[HSEsol] Sc2InS, slab model of the (11-20) surface, about 9 Å thick (on the ordered crystal's own axes), with Se for the outermost S: theoretical band gap = 0.00 eV
[HSE] Mg4RhAu2Ag(11-20) surface [R-3m, #166], 11.3 Å film: theoretical band gap = 0.00 eV
[optB88-vdW] ordered AlAs0.5Sb0.5(010) surface [R-3m, #166], 3.8 Å film: theoretical band gap = 0.00 eV
[HSE] NaLiH6Si4O12 [Cc, #9]: theoretical band gap = 7.01 eV
[HSE] Ti4CuTe8 [F-43m]: theoretical band gap = 0.00 eV
[r²SCAN] ScNiSn, slab model of the (100) surface, about 10 Å thick: theoretical band gap = 0.00 eV
[HSE] RbI3 [Pnma, #62]: theoretical band gap = 2.84 eV
[HSE] Co2Ni3As2 [Ibam, #72]: theoretical band gap = 0.00 eV
[HSE] CuInS2, (010) film, about 8 Å thick (on the ordered crystal's own axes), with O for the outermost S: theoretical band gap = 1.48 eV
[r²SCAN] TiNbGe2Si2(100) surface [C2, #5], 8.5 Å film: theoretical band gap = 0.00 eV
[r²SCAN+D3(BJ)-ATM] Zr2TiAl(110) surface [Fm-3m, #225], 7.2 Å film: theoretical band gap = 0.00 eV
[HISS] SrCu2As2, slab model of the (100) surface, about 11 Å thick (on the ordered crystal's own axes), with Ni for the outermost Cu: theoretical band gap = 0.00 eV
[r²SCAN+D3(BJ)] Hf3S2SeTe3 [R3, #146], two-dimensional crystal, 4 layers (remark: doubtful: the gap is so narrow that the bands may be crossed or inverted): theoretical band gap = 0.11 eV
[HSE12s] WPt5 [Cmmm]: theoretical band gap = 0.00 eV
[GGA-PBEsol] Mg2InN [P63/mmc]: theoretical band gap = 0.00 eV
[HSE] Ca2Pd6Sn(0001) surface [P-3m1, #164], 11.9 Å film: theoretical band gap = 0.00 eV